DFT results

Compound	Case	Functional	Remark	Tensile surface stress along the 7.67 Å in-plane lattice vector (compression negative) [N/m]	in-plane surface stress normal to the 7.67 Å lattice vector (positive = tensile) [N/m]	Magnitude of the surface stress fxy (x along the 7.67 Å cell edge) [N/m]
freestanding (111) film of cubic-phase CeO₂ (fluorite, space group Fm-3m) with a thickness of 5 cation layers	peroxo groups on both surfaces from 2 additional O per 51 Å² on each	r2SCAN+rVV10	not checked against measurements	1.48	2.50	0.00